First-principles data

formula; space group; method; result
V2Fe2Co2GeSi; P-4m2, No. 115; r²SCAN; "number of electrons in occupied 4s states per Ge atom 1.4; barycentre of the filled part of the Ge 4s band referenced to the Fermi energy -10.47 eV; number of electrons in occupied 4p states per Ge atom 3.3; barycentre of the filled part of the Ge 4p band referenced to the Fermi energy -4.81 eV; number of electrons in occupied 3p states per Si atom 3.2; barycentre of the filled part of the Si 3p band referenced to the Fermi energy -4.74 eV"
LaCoIn; C2/m; r²SCAN; "number of electrons in occupied 5d states per La atom 2.3; barycentre of the filled part of the La 5d band referenced to the Fermi energy -2.23 eV; number of electrons in occupied 4f states per La atom 0.3; barycentre of the filled part of the La 4f band referenced to the Fermi energy -1.38 eV; number of electrons in occupied 3d states per Co atom 7.9; barycentre of the filled part of the Co 3d band referenced to the Fermi energy -1.70 eV"
Gd2PCl2; P-3m1; r2SCAN+rVV10; "number of electrons in occupied 5d states per Gd atom 1.9; barycentre of the filled part of the Gd 5d band referenced to the Fermi energy -3.72 eV; number of electrons in occupied 4f states per Gd atom 7.1; barycentre of the filled part of the Gd 4f band referenced to the Fermi energy -5.92 eV; number of electrons in occupied 3p states per P atom 3.8; barycentre of the filled part of the P 3p band referenced to the Fermi energy -3.24 eV"
Ni5RhZn4; P4/mmm, No. 123; r²SCAN; "number of electrons in occupied 3d states per Ni atom 9.0; barycentre of the filled part of the Ni 3d band referenced to the Fermi energy -1.85 eV; number of electrons in occupied 4d states per Rh atom 8.3; barycentre of the filled part of the Rh 4d band referenced to the Fermi energy -3.13 eV; number of electrons in occupied 3d states per Zn atom 10; barycentre of the filled part of the Zn 3d band referenced to the Fermi energy -7.46 eV"
Cs2Al2Sb2O7; P-3m1, No. 164; r²SCAN; "number of electrons in occupied 5p states per Sb atom 1.6; mean energy of the filled antimony 5p states measured from the valence band edge -2.70 eV; number of electrons in occupied 2p states per O atom 5.2; mean energy of the filled oxygen 2p states measured from the valence band edge -2.03 eV"
Sc2RhGa; P4/mmm, No. 123; r²SCAN; "number of electrons in occupied 3d states per Sc atom 1.8; barycentre of the filled part of the Sc 3d band referenced to the Fermi energy -2.29 eV; number of electrons in occupied 4d states per Rh atom 8.4; barycentre of the filled part of the Rh 4d band referenced to the Fermi energy -2.91 eV; number of electrons in occupied 4s states per Ga atom 1.2; barycentre of the filled part of the Ga 4s band referenced to the Fermi energy -6.62 eV"
Sn3Se3S; Cmcm, No. 63; r2SCAN+rVV10; "number of electrons in occupied 5s states per Sn atom 1.7; barycentre of the filled part of the Sn 5s band referenced to the Fermi energy -6.38 eV; number of electrons in occupied 5p states per Sn atom 1.9; number of electrons in occupied 4p states per Se atom 4.4; barycentre of the filled part of the Se 4p band referenced to the Fermi energy -3.25 eV; number of electrons in occupied 3p states per S atom 4.6"
Mo2Ni6Cu; P4_2/mnm, No. 136; r²SCAN; "number of electrons in occupied 4d states per Mo atom 5.4; barycentre of the filled part of the Mo 4d band referenced to the Fermi energy -3.35 eV; number of electrons in occupied 3d states per Ni atom 8.8; barycentre of the filled part of the Ni 3d band referenced to the Fermi energy -2.22 eV; number of electrons in occupied 3d states per Cu atom 9.7; barycentre of the filled part of the Cu 3d band referenced to the Fermi energy -3.48 eV"
Er3BeCrS7; P6_3, No. 173; r²SCAN; "number of electrons in occupied 5d states per Er atom 1.8; number of electrons in occupied 3d states per Cr atom 4.8; mean energy of the filled chromium 3d states measured from the valence band edge -2.45 eV; number of electrons in occupied 3p states per S atom 4.7; mean energy of the filled sulfur 3p states measured from the valence band edge -2.46 eV"
Sr2MgNbO6; Fm-3m; r²SCAN; "number of electrons in occupied 4d states per Nb atom 2.6; barycentre of the filled part of the Nb 4d band referenced to the Fermi energy -3.46 eV; number of electrons in occupied 2p states per O atom 5.1; barycentre of the filled part of the O 2p band referenced to the Fermi energy -1.86 eV"
C8H10N6O5; P2_1, No. 4; r2SCAN+rVV10; "number of electrons in occupied 2p states per C atom 2.6; mean energy of the filled carbon 2p states measured from the valence band edge -5.00 eV; number of electrons in occupied 1s states per H atom 0.6; mean energy of the filled hydrogen 1s states measured from the valence band edge -5.48 eV; number of electrons in occupied 2p states per O atom 4.5; mean energy of the filled oxygen 2p states measured from the valence band edge -3.32 eV"
CaYbInSe4; Pnma, No. 62; r2SCAN+rVV10; "number of electrons in occupied 4p states per Se atom 4.8; mean energy of the filled selenium 4p states measured from the valence band edge -1.53 eV"
Y2Cu5Al5; Pmmm, No. 47; r²SCAN; "number of electrons in occupied 4d states per Y atom 2.2; barycentre of the filled part of the Y 4d band referenced to the Fermi energy -2.32 eV; number of electrons in occupied 3d states per Cu atom 9.7; barycentre of the filled part of the Cu 3d band referenced to the Fermi energy -3.64 eV; number of electrons in occupied 3p states per Al atom 2.6; barycentre of the filled part of the Al 3p band referenced to the Fermi energy -3.40 eV"
LaPtAg; Cmcm, No. 63; r²SCAN; "number of electrons in occupied 4d states per Ag atom 9.8; barycentre of the filled part of the Ag 4d band referenced to the Fermi energy -4.67 eV"
TiNiPdAu; I-4m2; r²SCAN; "number of electrons in occupied 3d states per Ti atom 2.8; barycentre of the filled part of the Ti 3d band referenced to the Fermi energy -2.39 eV; number of electrons in occupied 3d states per Ni atom 8.9; barycentre of the filled part of the Ni 3d band referenced to the Fermi energy -1.60 eV; number of electrons in occupied 4d states per Pd atom 9.3; barycentre of the filled part of the Pd 4d band referenced to the Fermi energy -3.57 eV"
Sr2V(PO4)3; C2/c; r²SCAN; "number of electrons in occupied 3d states per V atom 2.9; mean energy of the filled vanadium 3d states measured from the valence band edge -4.43 eV; number of electrons in occupied 3p states per P atom 1.1; mean energy of the filled phosphorus 3p states measured from the valence band edge -4.80 eV; number of electrons in occupied 2p states per O atom 5.0; mean energy of the filled oxygen 2p states measured from the valence band edge -2.79 eV"
Co3InSn5; C2/m, No. 12; r²SCAN; "number of electrons in occupied 3d states per Co atom 8.0; barycentre of the filled part of the Co 3d band referenced to the Fermi energy -1.96 eV; number of electrons in occupied 5s states per In atom 1.4; barycentre of the filled part of the In 5s band referenced to the Fermi energy -5.05 eV; number of electrons in occupied 5p states per In atom 1.9; barycentre of the filled part of the In 5p band referenced to the Fermi energy -3.26 eV"
Cs2SnP4O13; P-1; r²SCAN; "number of electrons in occupied 3p states per P atom 1.1; mean energy of the filled phosphorus 3p states measured from the valence band edge -5.41 eV; number of electrons in occupied 2p states per O atom 5.0; mean energy of the filled oxygen 2p states measured from the valence band edge -2.77 eV"
K2Mn(PO4)2; P-3; r2SCAN+U; "number of electrons in occupied 2p states per O atom 5.0; mean energy of the filled oxygen 2p states measured from the valence band edge -2.51 eV"
Sc3PdGa3Ge2; P-62m; r²SCAN; "number of electrons in occupied 4p states per Ga atom 2.3; barycentre of the filled part of the Ga 4p band referenced to the Fermi energy -4.11 eV; number of electrons in occupied 4s states per Ge atom 1.3; barycentre of the filled part of the Ge 4s band referenced to the Fermi energy -9.51 eV; number of electrons in occupied 4p states per Ge atom 3.1; barycentre of the filled part of the Ge 4p band referenced to the Fermi energy -3.65 eV"
LaIrCuIn5; Imm2, No. 44; r²SCAN; "number of electrons in occupied 5d states per La atom 2.0; barycentre of the filled part of the La 5d band referenced to the Fermi energy -2.34 eV; number of electrons in occupied 4f states per La atom 0.2; barycentre of the filled part of the La 4f band referenced to the Fermi energy -1.43 eV; number of electrons in occupied 5d states per Ir atom 8.2; barycentre of the filled part of the Ir 5d band referenced to the Fermi energy -2.55 eV"
Ra2PbTeO6; Fm-3m, No. 225; r²SCAN; "number of electrons in occupied 5p states per Te atom 1.3; mean energy of the filled tellurium 5p states measured from the valence band edge -5.58 eV; number of electrons in occupied 2p states per O atom 5.2; mean energy of the filled oxygen 2p states measured from the valence band edge -2.68 eV"
Rb2TcBr2Cl4; I4/mmm, No. 139; r2SCAN+rVV10; "number of electrons in occupied 3p states per Cl atom 5.5; mean energy of the filled chlorine 3p states measured from the valence band edge -2.06 eV"
Sr6RhPd; C2/m, No. 12; r2SCAN+rVV10; "number of electrons in occupied 4d states per Rh atom 9.2; barycentre of the filled part of the Rh 4d band referenced to the Fermi energy -1.67 eV; number of electrons in occupied 4d states per Pd atom 9.8; barycentre of the filled part of the Pd 4d band referenced to the Fermi energy -2.87 eV"
Sr3CaMn2FeO10; I4mm, No. 107; r2SCAN+U; "number of electrons in occupied 3d states per Mn atom 4.8; barycentre of the filled part of the Mn 3d band referenced to the Fermi energy -4.36 eV; number of electrons in occupied 3d states per Fe atom 5.6; barycentre of the filled part of the Fe 3d band referenced to the Fermi energy -5.95 eV; number of electrons in occupied 2p states per O atom 5.1; barycentre of the filled part of the O 2p band referenced to the Fermi energy -2.56 eV"
Rh2TiIn; I4/mmm, No. 139; r²SCAN; "number of electrons in occupied 5p states per In atom 2.3; barycentre of the filled part of the In 5p band referenced to the Fermi energy -3.64 eV"
C4H7O2N; P2_1, No. 4; r2SCAN+rVV10; "number of electrons in occupied 2p states per N atom 3.5; mean energy of the filled nitrogen 2p states measured from the valence band edge -6.07 eV"
BaMn3O6; C2/m, No. 12; r2SCAN+U; "number of electrons in occupied 5p states per Ba atom 5.9; barycentre of the filled part of the Ba 5p band referenced to the Fermi energy -11.18 eV; number of electrons in occupied 3d states per Mn atom 4.9; barycentre of the filled part of the Mn 3d band referenced to the Fermi energy -4.48 eV; number of electrons in occupied 2p states per O atom 5.1; barycentre of the filled part of the O 2p band referenced to the Fermi energy -3.86 eV"
Y2Ir4AlGe3; P-4m2, No. 115; r²SCAN; "number of electrons in occupied 4s states per Ge atom 1.3; barycentre of the filled part of the Ge 4s band referenced to the Fermi energy -9.83 eV; number of electrons in occupied 4p states per Ge atom 2.9; barycentre of the filled part of the Ge 4p band referenced to the Fermi energy -4.29 eV"
Mg7NiSi4O16; P-1, No. 2; r2SCAN+U; "number of electrons in occupied 3d states per Ni atom 8.2; mean energy of the filled nickel 3d states measured from the valence band edge -2.38 eV; number of electrons in occupied 3p states per Si atom 0.9; mean energy of the filled silicon 3p states measured from the valence band edge -4.48 eV; number of electrons in occupied 2p states per O atom 5.3; mean energy of the filled oxygen 2p states measured from the valence band edge -2.87 eV"
Sr2NbMoO6; C2/m, No. 12; r2SCAN+U; "number of electrons in occupied 4d states per Nb atom 2.6; mean energy of the filled niobium 4d states measured from the valence band edge -5.43 eV; number of electrons in occupied 4d states per Mo atom 4.1; mean energy of the filled molybdenum 4d states measured from the valence band edge -3.27 eV; number of electrons in occupied 2p states per O atom 5.1; mean energy of the filled oxygen 2p states measured from the valence band edge -4.01 eV"
Sc6Ru5Ga; Immm, No. 71; r²SCAN; "number of electrons in occupied 3d states per Sc atom 1.8; barycentre of the filled part of the Sc 3d band referenced to the Fermi energy -1.88 eV; number of electrons in occupied 4d states per Ru atom 7.5; barycentre of the filled part of the Ru 4d band referenced to the Fermi energy -1.81 eV; number of electrons in occupied 4s states per Ga atom 1.2; barycentre of the filled part of the Ga 4s band referenced to the Fermi energy -6.75 eV"